Simulation summary

Formula; Space group; Case; Method; Shortest S-Ti distance [Å]; Shortest S-N distance [Å]; Distance of S from the nearest ideal Ti site (a vacated one) [Å]
dititanium nitride; P4_2/mnm; S at a vacancy trap on the Ti sublattice, 5 Ti and 4 N around the sulfur atom; r2SCAN meta-GGA; 2.34; 2.52; 1.35